Compound  Symmetry  Case  Theory  Result  observed
Ti4NbZr3Si8  Pmm2  ε_biax = -0.8% in the (001) plane  GGA-PBE  volume 16.0 Å³ per atom  -
ScAlO3  R3c  +0.8% biaxial strain in the (0001) plane  GGA-PBEsol  lattice constant a 5.107 Å; lattice constant c 13.09 Å; density 4.042 g/cm³; mean distance to the nearest neighbour 1.922 Å; shortest distance from O to its first shell of neighbours 1.886 Å; longest distance from O to its first shell of neighbours 2.196 Å  unstrained ScAlO3 (perovskite, Pnma): density 4.28 g/cm³
Ga6P5As  P-4m2  -0.5% axial strain in the [100] direction  GFN1-xTB (tight binding)  energy relative to the unstrained cell 0.174 meV/atom; uniaxial stress, positive in tension -0.494 GPa  -
Pt7Cd  Fm-3m  -  PET-OMat-S (machine-learned potential)  volume 16.0 Å³ per atom  -
Al2PAs  R3m  -  HSE  calculated band gap 2.03 eV  -
α-WO3  P4/nmm  -  BLYP  elastic constant C33 119.8 GPa; elastic constant C44 52.25 GPa  -
Ta6CN2  P312  -  r²SCAN  lattice constant a 5.331 Å; lattice constant c 4.923 Å; density 15.43 g/cm³; mean distance to the nearest neighbour 2.164 Å; shortest distance from C to its first shell of neighbours 2.170 Å; longest distance from C to its first shell of neighbours 2.170 Å  -
CuRbH2O2  C2  using the KCuH2O2 cell parameters  GGA-PBEsol  mean electron effective mass 0.77 electron masses  -